hydroxylated m-ZrO<sub>2</sub>(-111) at a bridging OH coverage of 4.5 nm⁻², Zr atom (in C7H12NZr; bonded to H, N and 5 C, and to 2 O of the surface) of the adsorbed product of the step O-Zr(C5H5)(NMe2)2* → O-ZrH(C5H5)(NMe2)* + MeN=CH2 (earlier: ZrCp(NMe2)3 binds at O-H and loses NMe2 as HNMe2), 0.75 nm⁻² coverage; PBEsol ΔSCF on r²SCAN+rVV10 geometries (remark: not checked against measurements; the product may have lower forms; less sure for a transition metal in a compound); core-level Zr 3d5/2 binding-energy shift (relative to Zr bonded to 3 N and 5 C in gaseous ZrCp(NMe2)3): -0.02 eV
bare Ge(100), with buckled dimers (p(2×2)), Zr atom (bonded to 3 N and 5 C) of intact adsorbed ZrCp(NMe2)3, coverage 0.78 per nm²; PBEsol ΔSCF on r²SCAN+rVV10 geometries (remark: not checked against measurements; less sure, as electrons probably drifted into a level that the hole pulls down; less sure for a transition metal in a compound); core-level Zr 3d5/2 binding-energy shift (relative to Zr bonded to 3 N and 5 C in gaseous ZrCp(NMe2)3): 1.16 eV